Compound  System  Functional  Remark  Result
sulfur–vanadium neutral-atom pair in isolation  lowest electronic state found, relative to the separate atoms  scalar-relativistic ωB97M-V  not checked against measurements  interaction energy (0.5 Å apart) 792.7 eV; interaction energy (0.6 Å apart) 471.7 eV; interaction energy (0.7 Å apart) 295.6 eV; interaction energy (0.8 Å apart) 180.0 eV; interaction energy (0.9 Å apart) 107.9 eV; interaction energy (1 Å apart) 66.01 eV
chlorine–mercury neutral-atom pair in isolation  lowest electronic state found, relative to the separate atoms  scalar-relativistic LDA  not checked against measurements  interaction energy (0.3 Å apart) 7915.4 eV; interaction energy (0.35 Å apart) 5331.4 eV; interaction energy (0.4 Å apart) 3701.8 eV; interaction energy (0.45 Å apart) 2626.4 eV; interaction energy (0.5 Å apart) 1907.3 eV; interaction energy (0.6 Å apart) 1074.6 eV
neon–tantalum neutral-atom pair in isolation  lowest electronic state found, relative to the separate atoms  scalar-relativistic LDA  not checked against measurements  interaction energy (0.25 Å apart) 6969.0 eV; interaction energy (0.3 Å apart) 4481.7 eV; interaction energy (0.35 Å apart) 2968.4 eV; interaction energy (0.4 Å apart) 2043.4 eV; interaction energy (0.45 Å apart) 1453.0 eV; interaction energy (0.5 Å apart) 1055.2 eV
neon–sodium neutral-atom pair in isolation  lowest electronic state found, relative to the separate atoms  scalar-relativistic r2SCAN  not checked against measurements  interaction energy (0.1 Å apart) 8367.9 eV; interaction energy (0.125 Å apart) 5874.9 eV; interaction energy (0.15 Å apart) 4342.6 eV; interaction energy (0.2 Å apart) 2629.3 eV; interaction energy (0.25 Å apart) 1710.4 eV; interaction energy (0.3 Å apart) 1146.7 eV
an isolated pair of neutral S and Ir atoms  lowest electronic state found, relative to the separate atoms  scalar-relativistic LDA  not checked against measurements; lacks spin-orbit coupling, which matters here  interaction energy (1.6 Å apart) -1.203 eV; interaction energy (1.8 Å apart) -5.316 eV; interaction energy (2 Å apart) -6.103 eV
selenium–osmium neutral-atom pair in isolation  lowest electronic state found, relative to the separate atoms  scalar-relativistic Hartree-Fock  not checked against measurements; lacks spin-orbit coupling, which matters here  interaction energy (1.1 Å apart) 132.0 eV; interaction energy (1.2 Å apart) 83.95 eV; interaction energy (1.3 Å apart) 53.06 eV; interaction energy (1.4 Å apart) 33.43 eV; interaction energy (1.5 Å apart) 20.89 eV; interaction energy (1.6 Å apart) 12.60 eV
bromine–palladium neutral-atom pair in isolation  lowest electronic state found, relative to the separate atoms  scalar-relativistic PBE0  not checked against measurements  interaction energy (0.3 Å apart) 9810.2 eV; interaction energy (0.35 Å apart) 6592.4 eV; interaction energy (0.4 Å apart) 4661.6 eV; interaction energy (0.45 Å apart) 3313.1 eV; interaction energy (0.5 Å apart) 2360.2 eV; interaction energy (0.6 Å apart) 1296.1 eV
sodium–copper neutral-atom pair in isolation  lowest electronic state found, relative to the separate atoms  scalar-relativistic Hartree-Fock  not checked against measurements  interaction energy (1.6 Å apart) 4.246 eV; interaction energy (1.8 Å apart) 2.084 eV; interaction energy (2 Å apart) 0.967 eV; interaction energy (2.2 Å apart) 0.373 eV
phosphorus–silver neutral-atom pair in isolation  lowest electronic state found, relative to the separate atoms  scalar-relativistic Hartree-Fock  not checked against measurements  interaction energy (0.25 Å apart) 7628.6 eV; interaction energy (0.3 Å apart) 5064.0 eV; interaction energy (0.35 Å apart) 3525.8 eV; interaction energy (0.4 Å apart) 2473.4 eV; interaction energy (0.45 Å apart) 1771.5 eV; interaction energy (0.5 Å apart) 1302.8 eV
oxygen–iodine neutral-atom pair in isolation  lowest electronic state found, relative to the separate atoms  scalar-relativistic Hartree-Fock  not checked against measurements  interaction energy (0.5 Å apart) 863.1 eV; interaction energy (0.6 Å apart) 490.5 eV; interaction energy (0.7 Å apart) 296.8 eV; interaction energy (0.8 Å apart) 188.3 eV; interaction energy (0.9 Å apart) 121.0 eV; interaction energy (1 Å apart) 74.43 eV
hydrogen–molybdenum neutral-atom pair in isolation  lowest electronic state found, relative to the separate atoms  scalar-relativistic CCSD(T)  not checked against measurements; less sure, as one determinant describes the pair poorly  interaction energy (0.05 Å apart) 8004.6 eV
helium–indium neutral-atom pair in isolation  lowest electronic state found, relative to the separate atoms  scalar-relativistic ωB97M-V  not checked against measurements  interaction energy (1.3 Å apart) 6.841 eV; interaction energy (1.4 Å apart) 4.713 eV; interaction energy (1.5 Å apart) 3.298 eV; interaction energy (1.6 Å apart) 2.339 eV; interaction energy (1.8 Å apart) 1.211 eV; interaction energy (2 Å apart) 0.637 eV
silicon–osmium neutral-atom pair in isolation  lowest electronic state found, relative to the separate atoms  scalar-relativistic PBE0  not checked against measurements  interaction energy (0.6 Å apart) 829.1 eV; interaction energy (0.7 Å apart) 489.1 eV; interaction energy (0.8 Å apart) 300.4 eV
ruthenium–silver neutral-atom pair in isolation  lowest electronic state found, relative to the separate atoms  scalar-relativistic MP2  not checked against measurements  interaction energy (1 Å apart) 207.3 eV; interaction energy (1.1 Å apart) 131.0 eV; interaction energy (1.2 Å apart) 83.96 eV; interaction energy (1.3 Å apart) 53.94 eV; interaction energy (1.4 Å apart) 34.49 eV; interaction energy (1.5 Å apart) 21.91 eV
titanium–arsenic neutral-atom pair in isolation  lowest electronic state found, relative to the separate atoms  scalar-relativistic LDA  not checked against measurements  interaction energy (2 Å apart) -3.913 eV
an isolated pair of neutral Br and Rb atoms  lowest electronic state found, relative to the separate atoms  scalar-relativistic Hartree-Fock  not checked against measurements  interaction energy (0.7 Å apart) 655.8 eV; interaction energy (0.8 Å apart) 406.9 eV; interaction energy (0.9 Å apart) 267.7 eV; interaction energy (1 Å apart) 182.0 eV; interaction energy (1.1 Å apart) 125.0 eV; interaction energy (1.2 Å apart) 86.71 eV
chromium–cesium neutral-atom pair in isolation  lowest electronic state found, relative to the separate atoms  scalar-relativistic Hartree-Fock  not checked against measurements  interaction energy (0.3 Å apart) 8252.6 eV; interaction energy (0.35 Å apart) 5588.7 eV; interaction energy (0.4 Å apart) 3943.0 eV; interaction energy (0.45 Å apart) 2848.8 eV; interaction energy (0.5 Å apart) 2060.0 eV; interaction energy (0.6 Å apart) 1119.3 eV
selenium–bismuth neutral-atom pair in isolation  lowest electronic state found, relative to the separate atoms  scalar-relativistic LDA  not checked against measurements; lacks spin-orbit coupling, which matters here  interaction energy (1.8 Å apart) 3.955 eV; interaction energy (2 Å apart) -1.555 eV; interaction energy (2.2 Å apart) -3.721 eV
chlorine–cadmium neutral-atom pair in isolation  lowest electronic state found, relative to the separate atoms  scalar-relativistic r2SCAN  not checked against measurements  interaction energy (2.2 Å apart) -2.048 eV
chlorine–silver neutral-atom pair in isolation  lowest electronic state found, relative to the separate atoms  scalar-relativistic LDA  not checked against measurements  interaction energy (2 Å apart) -3.356 eV
nitrogen–tungsten neutral-atom pair in isolation  lowest electronic state found, relative to the separate atoms  scalar-relativistic LDA  not checked against measurements  interaction energy (0.2 Å apart) 8160.2 eV; interaction energy (0.25 Å apart) 4978.9 eV; interaction energy (0.3 Å apart) 3237.4 eV; interaction energy (0.35 Å apart) 2170.4 eV; interaction energy (0.4 Å apart) 1493.3 eV; interaction energy (0.45 Å apart) 1056.8 eV
silicon–rubidium neutral-atom pair in isolation  lowest electronic state found, relative to the separate atoms  scalar-relativistic PBE0  not checked against measurements  interaction energy (0.5 Å apart) 1071.1 eV; interaction energy (0.6 Å apart) 605.1 eV; interaction energy (0.7 Å apart) 365.1 eV; interaction energy (0.8 Å apart) 237.1 eV; interaction energy (0.9 Å apart) 161.7 eV; interaction energy (1 Å apart) 112.3 eV
hydrogen–iridium neutral-atom pair in isolation  lowest electronic state found, relative to the separate atoms  scalar-relativistic Hartree-Fock  not checked against measurements; lacks spin-orbit coupling, which matters here  interaction energy (1 Å apart) 6.836 eV; interaction energy (1.1 Å apart) 3.025 eV; interaction energy (1.2 Å apart) 0.731 eV; interaction energy (1.3 Å apart) -0.602 eV
bromine–tungsten neutral-atom pair in isolation  lowest electronic state found, relative to the separate atoms  scalar-relativistic r2SCAN  not checked against measurements; lacks spin-orbit coupling, which matters here  interaction energy (1.1 Å apart) 132.7 eV; interaction energy (1.2 Å apart) 86.17 eV; interaction energy (1.3 Å apart) 55.08 eV; interaction energy (1.4 Å apart) 34.98 eV; interaction energy (1.5 Å apart) 21.82 eV; interaction energy (1.6 Å apart) 12.85 eV